First-principles data

r2SCAN molecular dynamics gives the recoil ejection of Al2Cl5 from the surface of hydroxylated α-Al2O3(0001), with 15.3 bridging OH per nm², then modified (OH replaced by Cl: 15.3 per nm²) (kick along the outward normal to the group Al2Cl5 as a whole, which has 2 Al-Cl bonds to the surface and whose Al lies 1.71 Å below the highest atom, 1.37 nm² cell at 0 K, one trajectory after a recoil of 3.395 eV, the departing fragment being the kicked atoms with any ligands that hung on them, less any that have broken away) a kinetic energy of the departing fragment along the normal (at 266.04 fs) of 1.24 eV, a kinetic energy of the departing fragment along the normal (at 317.03 fs) of 1.13 eV, a kinetic energy of the departing fragment along the normal (at 368.03 fs) of 1.07 eV, a kinetic energy of the departing fragment along the normal (at 425.03 fs) of 0.75 eV, a kinetic energy of the departing fragment along the normal (at 497.03 fs) of 0.47 eV and a kinetic energy of the departing fragment along the normal (at 617.02 fs) of 0.06 eV.

r2SCAN molecular dynamics gives the recoil ejection of Hf from the surface of hydroxylated monoclinic HfO2(001), with 7.6 bridging OH per nm², then modified (OH replaced by F: 5.7 per nm²) (kick along the outward normal to the Hf atom, which has 4 Hf-O and 2 Hf-F bonds to the surface and lies 1.16 Å below the highest atom, 1.06 nm² cell at 0 K, one trajectory after a recoil of 21.52 eV, the departing fragment being the kicked atoms with any ligands that hung on them, less any that have broken away) (remark: may be off, as the trajectory didn't conserve energy well) a kinetic energy of the departing fragment along the normal (at 110.8 fs) of 3.58 eV, a kinetic energy of the departing fragment along the normal (at 136.04 fs) of 3.13 eV, a kinetic energy of the departing fragment along the normal (at 166 fs) of 2.95 eV, a kinetic energy of the departing fragment along the normal (at 191.5 fs) of 3.24 eV, a kinetic energy of the departing fragment along the normal (at 221.5 fs) of 2.49 eV and a kinetic energy of the departing fragment along the normal (at 253 fs) of 2.18 eV.